First-principles data

With harmonic transition-state theory on RPBE//rev-vdW-DF2, we obtain for the reaction SiH2Cl2* → SiHCl2* + H* on Si-terminated MnP-type RhSi(011) (axes b < a < c) precovered with 8.8 Cl per nm² (1.58 nm² cell) (remark: the layer rearranges into a higher form than its reference, and a lower one may exist; an adsorbed state may be short-lived) a log10 of the site-normalized backward rate constant in s⁻¹ at unit coverages, 300 °C of 4.8.

With harmonic transition-state theory on r²SCAN+rVV10//rev-vdW-DF2, we obtain for dissociation of adsorbed Mo(cyclo[C(CHCH₃)CHCHCHCH]) into Mo* and cyclo[C(CHCH₃)CHCHCHCH]* on Mo(110) (remark: the same calculation in rev-vdW-DF2 missed its lab check on barriers) a log10 of the site-normalized backward rate constant in s⁻¹ at unit coverages, 300 °C of 10.7.

With harmonic transition-state theory on rev-vdW-DF2, we obtain for the surface reaction CH₃OH(ads) + F(ads) → CH₃O(ads) + HF(ads) on Ir(211) bearing 12.8 preadsorbed F per nm² (supercell area of 1.09 nm²) (remark: this method missed its lab check on clean surfaces' barriers; the layer rearranges into a higher form than its reference, and a lower one may exist; an adsorbed state may be short-lived) a log10 of the site-normalized backward rate constant in s⁻¹ at unit coverages, 300 °C of 13.1.

Calculations on the reaction Al(CH3)3* → Al(CH3)2* + CH3* on Al-terminated RuAl(100) precovered with 2.5 acac per nm² (1.61 nm² cell, acac: acetylacetonate) with harmonic transition-state theory on rev-vdW-DF2 (remark: this method missed its lab check on clean surfaces' barriers) yield a log10 of the site-normalized backward rate constant in s⁻¹ at unit coverages, 300 °C of 1.6.

Calculations on the reaction Si3H8* → SiH3SiHSiH3* + H* on Si-terminated PtSi(011) (axes b < a < c) precovered with 6.3 Cl per nm² (1.58 nm² cell) with harmonic transition-state theory on RPBE//rev-vdW-DF2 (remark: the surface itself rearranges) yield a log10 of the site-normalized backward rate constant in s⁻¹ at unit coverages, 300 °C of 8.2 and a log10 of the unblocked reaction probability per gas-surface encounter at 300 °C (no blocking by the layer) of -24.6.

Calculations on the reaction Si3H8* → SiH3SiH2* + SiH3* on Ru/Si-terminated CsCl-type RuSi(110) precovered with 7.2 Cl per nm² (supercell area of 0.97 nm²) with harmonic transition-state theory on rev-vdW-DF2 (remark: this method missed its lab check on clean surfaces' barriers; the surface itself rearranges; an adsorbate has partly split; the layer rearranges into a higher form than its reference, and a lower one may exist; only an estimate, as no saddle converged) yield a log10 of the site-normalized backward rate constant in s⁻¹ at unit coverages, 300 °C of 7.7.

With harmonic transition-state theory on rev-vdW-DF2, we obtain for the decomposition of surface-bound CO₂ to surface-bound CO and O on Ru(10-15) already carrying 8.9 O adatoms per nm² (supercell area of 1.35 nm²) (remark: this method missed its lab check on clean surfaces' barriers; the layer rearranges into a higher form than its reference, and a lower one may exist; the barrier may be too high, as the path starts above the reactants' lowest state; the search may have missed a lower arrangement of the layer) a log10 of the site-normalized backward rate constant in s⁻¹ at unit coverages, 300 °C of 5.6.

Calculations on the reaction NH* → H* + N* on Al/Cu-terminated θ-CuAl2(101) with harmonic transition-state theory on RPBE//rev-vdW-DF2 (remark: the surface itself rearranges) yield a log10 of the site-normalized backward rate constant in s⁻¹ at unit coverages, 300 °C of 2.9.

Calculations on *SiH₄ + *I → *SiH₃ + *HI on tetragonal MoSi₂(112), Si-terminated, with 5.6 I/nm² preadsorbed (supercell area of 1.24 nm²) with harmonic transition-state theory on RPBE//rev-vdW-DF2 (remark: the surface itself rearranges; the search may have missed a lower arrangement of the layer) yield a log10 of the site-normalized backward rate constant in s⁻¹ at unit coverages, 300 °C of -1.2.

With harmonic transition-state theory on optB88-vdW//rev-vdW-DF2, we obtain for Mo(NH₂)(HI)I₂* → Mo(NH₂)I₂* + HI* on the Mo/N-terminated β-Mo₂N(001) surface (remark: the same calculation in rev-vdW-DF2 missed its lab check on barriers; the program warned about an electronic state) a log10 of the site-normalized backward rate constant in s⁻¹ at unit coverages, 300 °C of 7.8.

With harmonic transition-state theory on r²SCAN+rVV10//rev-vdW-DF2, we obtain for the reaction Si3H8* → SiH3SiH2* + SiH3* on Si-terminated IrSi(011) (axes b < a < c) precovered with 2.5 CH2CHCH2 per nm² (supercell area of 1.57 nm²) (remark: the same calculation in rev-vdW-DF2 missed its lab check on clean surfaces' barriers; the layer rearranges into a higher form than its reference, and a lower one may exist; the path may rise further; only an estimate, as no saddle converged; further bonds break past the saddle) a log10 of the site-normalized backward rate constant in s⁻¹ at unit coverages, 300 °C of -21.5 and a log10 of the unblocked reaction probability per gas-surface encounter at 300 °C (no blocking by the layer) of -7.6.

With harmonic transition-state theory on optB88-vdW//rev-vdW-DF2, we obtain for the elementary step Si₃H₈* → SiH₃SiH₂* + SiH₃* on CoSi(100) (Co/Si termination) precovered with 3.4 CO per nm² (supercell area of 1.17 nm²) (remark: the same calculation in rev-vdW-DF2 missed its lab check on clean surfaces' barriers; the barrier may be too low, as DFT didn't follow the whole path) a log10 of the site-normalized backward rate constant in s⁻¹ at unit coverages, 300 °C of -2.7 and a log10 of the unblocked reaction probability per gas-surface encounter at 300 °C (no blocking by the layer) of 0.0.

With harmonic transition-state theory on optB88-vdW//rev-vdW-DF2, we obtain for the reaction SiH3Cl* → SiH3* + Cl* on Ni-terminated δ-Ni2Si(100) (axes b < a < c) precovered with 5.7 Cl per nm² (1.05 nm² cell) (remark: the same calculation in rev-vdW-DF2 missed its lab check on clean surfaces' barriers; the barrier may be too high, as the path starts above the reactants' lowest state) a log10 of the site-normalized backward rate constant in s⁻¹ at unit coverages, 300 °C of 8.8 and a log10 of the unblocked reaction probability per gas-surface encounter at 300 °C (no blocking by the layer) of 0.0.

With harmonic transition-state theory on rev-vdW-DF2, we obtain for the reaction Co(tmeda)(C2H4)Cl* → Co(tmeda)Cl* + C2H4* on Co(0001) (tmeda: tetramethylethylenediamine) (remark: this method missed its lab check on barriers; a pose with a barely broken bond is lower; only an estimate, as no saddle converged) a log10 of the site-normalized backward rate constant in s⁻¹ at unit coverages, 300 °C of 6.3.

Calculations on the step WCl₆* + Si* → WCl₅* + SiCl* on Si-terminated tetragonal WSi₂(112) at a pre-existing Si coverage of 14.5 per nm² (supercell area of 1.24 nm²) with harmonic transition-state theory on r²SCAN+rVV10//rev-vdW-DF2 (remark: the same calculation in rev-vdW-DF2 missed its lab check on clean surfaces' barriers; the surface itself rearranges; the layer rearranges into a lower form than its reference; the search may have missed a lower arrangement of the layer) yield a log10 of the site-normalized backward rate constant in s⁻¹ at unit coverages, 300 °C of -9.9.

With harmonic transition-state theory on RPBE//rev-vdW-DF2, we obtain for Si₂H₆* → SiH₃SiH₂* + H* on the Si-terminated CoSi₂(111) surface with 1.8 PF₃/nm² preadsorbed (supercell area of 1.12 nm²) (remark: an adsorbed state may be short-lived; the barrier may be far too high, as the top wasn't joined to the reactant; no saddle, as the path falls straight to the products) a log10 of the site-normalized backward rate constant in s⁻¹ at unit coverages, 300 °C of 3.2.

Calculations on the reaction TiCpCl3* + SiCl3* → TiCpCl2* + SiCl4* on Si/Ti-terminated Ti5Si3(0001) with harmonic transition-state theory on rev-vdW-DF2 (remark: this method missed its lab check on barriers; the program warned about an electronic state; an adsorbate's ring lies on the surface, and has nearly left its metal; close to its periodic image, so may depend on the cell's size; only an estimate, as no saddle converged) yield a log10 of the site-normalized backward rate constant in s⁻¹ at unit coverages, 300 °C of -4.6.

Calculations on CHC(ads) → CH(ads) + C(ads) on mixed-terminated (Al/Co) CoAl(110) with harmonic transition-state theory on optB88-vdW//rev-vdW-DF2 (remark: the same calculation in rev-vdW-DF2 missed its lab check on barriers) yield a log10 of the site-normalized backward rate constant in s⁻¹ at unit coverages, 300 °C of -0.8.

Calculations on the reaction Si3H8* → SiH3SiH2* + SiH3* on Si-terminated NiSi2(111) precovered with 1.7 PF3 per nm² (1.15 nm² cell) with harmonic transition-state theory on optB88-vdW//rev-vdW-DF2 (remark: the same calculation in rev-vdW-DF2 missed its lab check on clean surfaces' barriers; an adsorbed state may be short-lived; only an estimate, as no saddle converged) yield a log10 of the site-normalized backward rate constant in s⁻¹ at unit coverages, 300 °C of -5.9.

Calculations on the reaction cyclo[CCCHCHCH]* → CHCHCHCC* on Al/Cu-terminated η2-CuAl(001) (axes b < c < a) with harmonic transition-state theory on optB88-vdW//rev-vdW-DF2 (remark: the same calculation in rev-vdW-DF2 missed its lab check on barriers; the surface itself rearranges) yield a 300 °C reverse rate constant, log10(k/s⁻¹) of 7.6.

Calculations on the decomposition of SiBr₂N(CH₃)₂* into SiBrN(CH₃)₂* and Br* over Si/Ti-terminated TiSi₂(131) in the C54 phase (lattice constants ordered a < b < c) with harmonic transition-state theory on rev-vdW-DF2 (remark: this method missed its lab check on barriers; a pose with a barely broken bond is lower; the path may not begin at the reactant's pose) yield a log10 of the site-normalized backward rate constant in s⁻¹ at unit coverages, 300 °C of 6.8.

Calculations on H loss from SiH₃CH₃* to give SiH₂CH₃* and H* on the Si-terminated (10-12) facet of NbSi₂ already carrying 16.9 Nb adatoms per nm² (supercell area of 1.53 nm²) with harmonic transition-state theory on optB88-vdW//rev-vdW-DF2 (remark: the same calculation in rev-vdW-DF2 missed its lab check on clean surfaces' barriers; the surface itself rearranges; the layer rearranges into a lower form than its reference; an adsorbed state may be short-lived; the layer is metastable; no saddle, as the path falls straight to the products; may be too fast, as any rise to the separated fragments isn't counted) yield a log10 of the site-normalized backward rate constant in s⁻¹ at unit coverages, 300 °C of 4.4.

With harmonic transition-state theory on rev-vdW-DF2, we obtain for Rh(cyclo[CCH₂CH₂CHCHCH₂CH₂CH])* → Rh* + cyclo[CCH₂CH₂CHCHCH₂CH₂CH]* on Rh(211) with 15.0 O/nm² preadsorbed (supercell area of 1.07 nm²) (remark: this method missed its lab check on clean surfaces' barriers; the surface itself rearranges; the layer rearranges into a higher form than its reference, and a lower one may exist; the search may have missed a lower arrangement of the layer; a lower path may have been missed; only an estimate, as no saddle converged) a log10 of the site-normalized backward rate constant in s⁻¹ at unit coverages, 300 °C of 4.0.

Calculations on the reaction HfCp2(NH)Cl* → HfCp2(NH)* + Cl* on Hf/N-terminated HfN(100) with harmonic transition-state theory on RPBE//rev-vdW-DF2 (remark: an adsorbate's ring lies on the surface, and has nearly left its metal) yield a log10 of the site-normalized backward rate constant in s⁻¹ at unit coverages, 300 °C of 6.5.